DFT results

G0W0+BSE gives AlBN2 (Pc, no. 7) (+0.5% uniaxial strain along [001]) a n_BSE(589 nm) of 2.227.
HSE06+BSE predicts that AlB2N3 (P3m1, no. 156) (+1% uniaxial strain along [11-20], other dimensions held) has a n_BSE(589 nm) of 2.263.
HSE06+BSE gives Zn2SiO4 (zinc silicate) (I-42m, no. 121) a n_BSE(589 nm) of 1.810. Experimentally, Zn2SiO4 (willemite, R-3) has a refractive index of 1.691 (at 589 nm).
G0W0+BSE gives HfSi2GeO8 (Cmm2, no. 35) a n_BSE(589 nm) of 1.941.
HSE06+BSE gives ordered Rb0.5Li0.5Br (P4/nmm, no. 129) a n_BSE(589 nm) of 1.863.
HSE06+BSE gives zinc blende magnesium selenide (F-43m, no. 216) (+2.4% biaxial strain in the (111) plane) a n_BSE(589 nm) of 2.474. As measured, unstrained MgSe (rock salt, Fm-3m) has a refractive index of 2.44 (at 589 nm).
HSE06+BSE predicts that CuPN2 (I-42d, no. 122) has a n_BSE(589 nm) of 2.411.
HSE06+BSE gives LaInO3 (lanthanum indate) (P21/m, no. 11) a n_BSE(589 nm) of 2.068.